First-principles data

compound, space group, case, theory, remark, result
rhombohedral MoSiC2, #160, "neutral native molybdenum interstitial, 28-atom supercell, elemental reference states", MS2, doubtful: it includes the strain energy of another functional's geometry, E_f 2.61 eV
SrMg2CO, P3m1, "(11-20) surface, 7.5 Å film", GGA-PBEsol, -, mean nearest-neighbour distance 2.150 Å; film thickness measured between the outermost atomic centers 6.317 Å; smallest interatomic separation 1.995 Å
Ge2BiSb3Te8, Pm, "neutral Sb-on-Ge antisite (site 1 of 2), 28-atom cell, from the pure elements", MACE-MPA-0 (machine-learned potential), doubtful: it includes the strain energy of another functional's geometry, E_f 0.08 eV
HfZrTiN3, Imm2, "(010) surface, 9.0 Å film", r²SCAN, -, E_vac − EF 2.21 eV
MoSi2-type Ti2Zn, #139, "neutral titanium vacancy, 27-atom cell, Zn-rich growth conditions", DFT-LDA, doubtful: it includes the strain energy of another functional's geometry, E_f 2.60 eV
hexagonal WMo2C3, #187, "vanadium incorporated on the tungsten sublattice, site fraction 1/4", GGA-PBEsol, -, N(E) within ~0.4 eV of EF 0.255 states/eV per atom
orthorhombic Sn3ZnO4, #25, "fluorine incorporated on the oxygen sublattice (next to 2 Zn), site fraction 1/16", PBE+D3(BJ), -, ΔE_sub -0.20 eV
PtCu2Al2, -, "thin film exposing the (001) face, ~13 Å thick ({110} of the parent tetragonal lattice), outermost Cu replaced by Co", AM05, -, E_vac − EF 3.93 eV
trigonal platinum disulphide, #164, "freestanding sheet, N = 2 layers", HSE, -, IP 6.02 eV
rhombohedral CSi3, #160, -, GGA-PBE, doubtful, N(E) within ~0.4 eV of EF 0.199 states/eV per atom
(001) orthorhombic ordered W0.5Mo0.5 surface, #74, t_film = 17.8 Å, GGA-PBEsol, -, surface formation energy 3.33 J m⁻²
(001) fcc copper surface, -, t_film = 3.6 Å, DFT-LDA, -, N(E) within ~0.2 eV of EF 0.342 states/eV per atom
hexagonal Pd3Zn, #194, -, GGA-PBE, -, lattice parameter a 5.551 Å; c-axis lattice parameter 4.505 Å
(10-11) trigonal SrZn2Sb2 surface, #164, t_film = 6.9 Å, GGA-PBEsol, -, IP 4.29 eV
NbMo2WS3Se5, Pm, -, DFT-LDA, -, mixing energy relative to NbW3S3Se5 and NbMo3S3Se5 in the Pm structure -4.788 meV/atom
Sc2ZnPb, P4/mmm, "(110) surface, 9.8 Å film", GGA-PBE, -, E_vac − EF 3.91 eV